{"compound": "Ga5AlP2Sb4", "space_group": "C2", "system": "-2.4% biaxial strain in the (001) plane", "method": "HSE06", "theoretical Eg^dir [eV]": 1.237}
{"compound": "C₄H₈N₂O₃", "space_group": "P2₁", "system": "at 1 GPa", "method": "DSH", "theoretical Eg^dir [eV]": 8.715}
{"compound": "PbCd₂S₃", "space_group": "P3m1", "system": "on the lattice of PbCd2Se3", "method": "N12", "theoretical Eg^dir [eV]": 1.141}
{"compound": "Mg₂GeO₄", "space_group": "I4̄2d", "system": "-1.5% biaxial strain in the (001) plane", "method": "PBEsol", "theoretical Eg^dir [eV]": 3.343, "expt.": "Mg2GeO4 (spinel, Fd-3m): optical gap 5.1 eV (film, spectroscopic ellipsometry)"}
{"compound": "Ba₃SnTe₄", "space_group": "Pmm2", "method": "r2SCAN", "theoretical Eg^dir [eV]": 1.297}
{"compound": "Sr₂PbSb₂", "space_group": "Cmc2₁", "method": "HSEsol", "theoretical Eg^dir [eV]": 0.893}
{"compound": "Au₂MoO₄", "space_group": "Fd3̄m", "method": "LDA", "theoretical Eg^dir [eV]": 0.404}
{"compound": "Ti₂RuNiP₂", "space_group": "I4̄2d", "method": "HSE12s", "theoretical Eg^dir [eV]": 0.981}